Computed values

At the r2SCAN meta-GGA level, CaNa4Sb2 (R-3m) shows a high-frequency relative permittivity of 7.76.